amorphous Al2O3 with 7.2 OH per nm², Si atom (bonded to 3 Cl and Si) of intact adsorbed Si2Cl6, coverage 0.90 per nm² | HSE06 ΔSCF on r2SCAN+rVV10 geometries (remark: not checked against measurements; one small patch, and a learned potential made the glass; the surface is metastable, as it has a lower form; a bond of the surface opens) | ΔEB(Si 2p3/2) relative to Si coordinated by 3 Cl and one Si in Si2Cl6 gas -1.57 eV
bare (0001) β-Si3N4, Si atom (in C3H9Si; bonded to 3 C, and to N of the surface) of the adsorbed product of the step SiMe3(NMe2) → SiMe3* + NMe2*, adsorption density 0.67 nm⁻² | r2SCAN ΔSCF on r2SCAN+rVV10 geometries (remark: not checked against measurements; the surface is metastable, as it has a lower form; the product may have lower forms) | ΔBE(Si 2p3/2) vs. Si bonded to N and 3 C in Me3SiNMe2(g) 0.80 eV | initial-state part of the Si 2p3/2 shift (relative to Si bonded to N and 3 C in gaseous SiMe3(NMe2)) 2.10 eV | final-state (screening) part of the Si 2p3/2 shift (relative to Si bonded to N and 3 C in gaseous SiMe3(NMe2)) -1.30 eV
Ru(0001)-(2×2) with 0.25 ML of O in hcp sites, Si atom (bonded to 2 H and 2 I, and to O of the surface) of intact adsorbed SiH2I2, adsorption density 0.99 nm⁻² | RPBE ΔSCF on r2SCAN+rVV10 geometries (remark: not checked against measurements; at best metastable, as a reacted form is lower) | Si 2p3/2 XPS chemical shift vs. Si bonded to 2 H and 2 I in SiH2I2 vapor with the adsorbate-free surface's work function added -2.28 eV
bare Rh(111), Si atom (bonded to N and 3 C) of intact adsorbed SiMe3(NMe2), coverage 1.01 per nm² | r2SCAN ΔSCF on r2SCAN+rVV10 geometries (remark: not checked against measurements; the hole is probably overscreened in this small cell) | core-level Si 2p3/2 binding-energy shift (relative to Si bonded to N and 3 C in gaseous SiMe3(NMe2), after adding the adsorbate-free surface's work function) 0.31 eV | final-state (screening) part of the Si 2p3/2 shift (relative to Si bonded to N and 3 C in gaseous SiMe3(NMe2), after adding the adsorbate-free surface's work function) -1.77 eV
dehydrated a-SiO2 (strained, exposed Si sites, 1.4 free OH nm⁻²), Si atom (in HI2Si; bonded to H and 2 I, and to O of the surface) of reacted SiH2I2 (split into HI2Si (on O) and H (on Si)), adsorption density 0.69 nm⁻² | HSE06 ΔSCF on r2SCAN+rVV10 geometries (remark: not checked against measurements; one small patch, and a learned potential made the glass; the surface is metastable, as it has a lower form; other products may be lower) | Si 2p3/2 binding energy minus that of Si coordinated by 2 H and 2 I in gas-phase SiH2I2 -0.08 eV
amorphous InGaZnO4 with 6.9 OH groups/nm², Si atom (bonded to 3 H and N; one of 2 alike) of intact adsorbed trisilylamine, adsorption density 0.86 nm⁻² | r2SCAN ΔSCF on r2SCAN+rVV10 geometries (remark: not checked against measurements; one small patch, and a learned potential made the glass; the surface is metastable, as it has a lower form; at best metastable, as a reacted form is lower) | ΔBE(Si 2p3/2) vs. Si bonded to 3 H and N in SiH3(NSi2H6)(g) -1.29 eV | initial-state part of the Si 2p3/2 shift (relative to Si bonded to 3 H and N in gaseous SiH3(NSi2H6)) -0.35 eV | final-state (screening) part of the Si 2p3/2 shift (relative to Si bonded to 3 H and N in gaseous SiH3(NSi2H6)) -0.94 eV
clean Si(100)-p(2×2) surface with asymmetric dimers, Si atom (in SiH3; bonded to 3 H, and to Si of the surface) of reacted SiH3(NMe2) (split into SiH3 (on Si) and C2H6N (on Si)), adsorption density 0.85 nm⁻² | HSE06 ΔSCF on r2SCAN+rVV10 geometries (remark: not checked against measurements; other products may be lower) | core-level Si 2p3/2 binding-energy shift (relative to Si bonded to 3 H and N in gaseous SiH3(NMe2)) -1.75 eV
clean (110)-oriented RuAl surface, Si atom (bonded to 3 Cl and Si; one of 2 alike) of intact adsorbed Si2Cl6, adsorption density 1.00 nm⁻² | PBEsol ΔSCF on r2SCAN+rVV10 geometries (remark: not checked against measurements; at best metastable, as a reacted form is lower) | Si 2p3/2 XPS chemical shift vs. Si bonded to 3 Cl and Si in Si2Cl6 vapor with the adsorbate-free substrate's work function added -1.74 eV
bare monoclinic HfO2(-111), Si atom (in C3H9Si; bonded to 3 C, and to O of the surface) of the adsorbed product of the step SiMe3Cl → SiMe3* + Cl*, coverage 0.76 per nm² | HSE06 ΔSCF on r2SCAN+rVV10 geometries (remark: not checked against measurements; the product may have lower forms) | Si 2p3/2 core-electron binding energy shift (ΔCEBE) from the Si site with 3 C and one Cl as bonded neighbours in an isolated SiMe3Cl molecule -1.13 eV
adsorbate-free Co (0001) facet, Si atom (in C2H6Si; bonded to 2 C, and to 3 Co of the surface) of reacted SiMe3Cl (split into C2H6Si (on Co), CH3 (on Co) and Cl (on Co)), adsorption density 1.19 nm⁻² | RPBE ΔSCF on r2SCAN+rVV10 geometries (remark: not checked against measurements; other products may be lower) | Si 2p3/2 XPS chemical shift vs. Si bonded to 3 C and Cl in TMCS vapor with the work function of the adsorbate-free surface added -2.80 eV
AlN(0001) surface with 3/4 of the topmost Al atoms terminated by NH2 and the remaining 1/4 by NH3, Si atom (in Cl5Si2; bonded to 3 Cl and Si) of reacted Si2Cl6 (split into Cl5H2NSi2 (with NH2 from the slab, with no bond to the surface) and Cl (on Al)), adsorption density 1.00 nm⁻² | PBEsol ΔSCF on r2SCAN+rVV10 geometries (remark: not checked against measurements; the slab has an unscreened polarization field; other products may be lower) | ΔEB(Si 2p3/2) relative to Si coordinated by 3 Cl and one Si in Si2Cl6 gas -1.90 eV
adsorbate-free Mo (110) facet, Si atom (in C5H13O2Si; bonded to 2 O and C, and to 2 Mo of the surface) of reacted Si(nPr)(OMe)3 (split into C5H13O2Si (on Mo) and CH3O (on Mo)), adsorption density 0.65 nm⁻² | PBEsol ΔSCF on r2SCAN+rVV10 geometries (remark: not checked against measurements; other products may be lower) | core-level Si 2p3/2 binding-energy shift (relative to Si bonded to 3 O and C in gaseous Si(nPr)(OMe)3, after adding the adsorbate-free surface's work function) -1.44 eV
bare NiSi(010), in the setting Pnma, whose b is the shortest axis, Si atom (bonded to 3 H and N, and to 2 Ni of the surface) of intact adsorbed trisilylamine, coverage 0.89 per nm² | r2SCAN ΔSCF on r2SCAN+rVV10 geometries (remark: not checked against measurements; the thin slab distorts; the surface is metastable, as it has a lower form; partly dissociated, with a bond stretched by over 18%; at best metastable, as a reacted form is lower) | Si 2p3/2 binding energy shift relative to Si bonded to 3 H and N in gas-phase SiH3(NSi2H6), with the work function of the adsorbate-free surface added -1.33 eV | initial-state part of the Si 2p3/2 shift (relative to Si bonded to 3 H and N in gaseous SiH3(NSi2H6), after adding the adsorbate-free surface's work function) 1.66 eV | final-state (screening) part of the Si 2p3/2 shift (relative to Si bonded to 3 H and N in gaseous SiH3(NSi2H6), after adding the adsorbate-free surface's work function) -2.99 eV
bare C54-TiSi2(001), Si atom (bonded to N and 3 C) of intact adsorbed SiMe3(NMe2), coverage 0.64 per nm² | r2SCAN ΔSCF on r2SCAN+rVV10 geometries (remark: not checked against measurements; the thin slab distorts; the surface is metastable, as it has a lower form; a bond of the surface opens; the hole is probably overscreened in this small cell) | core-level Si 2p3/2 binding-energy shift (relative to Si bonded to N and 3 C in gaseous SiMe3(NMe2), after adding the adsorbate-free surface's work function) -0.37 eV | final-state (screening) part of the Si 2p3/2 shift (relative to Si bonded to N and 3 C in gaseous SiMe3(NMe2), after adding the adsorbate-free surface's work function) -1.63 eV
(111) surface of iridium with 25% of its fcc hollows occupied by oxygen in a 2×2 superstructure, Si atom (bonded to 4 Cl) of intact adsorbed SiCl4, adsorption density 0.98 nm⁻² | RPBE ΔSCF on r2SCAN+rVV10 geometries (remark: not checked against measurements; at best metastable, as a reacted form is lower) | Si 2p3/2 chemical shift from silicon bonded to 4 Cl in the free SiCl4 molecule, vacuum-referenced by adding the adsorbate-free surface's work function -1.41 eV
bare W(110), Si atom (in C3H9Si; bonded to 3 C, and to 3 W of the surface) of reacted SiMe3Cl (split into C3H9Si (on W) and Cl (on W)), coverage 0.88 per nm² | RPBE ΔSCF on r2SCAN+rVV10 geometries (remark: not checked against measurements; other products may be lower) | Si 2p3/2 XPS chemical shift vs. Si bonded to 3 C and Cl in TMCS vapor with the work function of the adsorbate-free surface added -2.21 eV